Simulation summary

Within DFT (r2SCAN), the C40 VSi2(0001) / 7 atomic planes of N-terminated rock-salt TiN(111) / C40 VSi2(0001) junction (layers named in order from the bottom, domain matching 3:7:3 in surface cells, strain within 0.6%, close-packed rows offset in azimuth by 18° then 18° relative to the preceding layer) (remark: an idealized interface; a lower structure may exist) is found to have an areal net Bader charge density of the lower VSi<sub>2</sub> slab of 15.4 e/nm², a σ<sub>Bader</sub>(TiN) of -29.6 e/nm² and a net Bader charge per unit area on the top VSi<sub>2</sub> of 14.2 e/nm².